Simulation summary

With r²SCAN, we obtain for the ScPtGa (100) surface (Pnma, #62) an E_surf of 1.49 J/m2.
Calculations on potassium arsenide (P6_3/mmc, #194) with r2SCAN+rVV10 yield a theoretical Eg (direct) of 0.58 eV.
With r2SCAN+U, we obtain for Ba2BiGaO5 (P2_1, #4) a total magnetic moment per atom of 0.00 μB/atom.
With r²SCAN, we obtain for Pt3Cr3Te4 (Cmmm, #65) a total magnetic moment per atom of 0.53 μB/atom.
Calculations on La2Mg3Ge3 (C2/m, #12) with r²SCAN yield a formation energy per atom of -0.70 eV per atom.
Calculations on TiMoPt2 (P4/nmm) with r²SCAN yield a total magnetic moment per atom of 0.00 μB/atom.
Calculations on the CaMgMnP2 (01-12) surface (P3m1, #156) with r²SCAN yield an E_surf of 0.93 J/m2.
Calculations on Hg2S2O7 (C2, #5) with r²SCAN yield a total magnetic moment per atom of 0.00 μB/atom.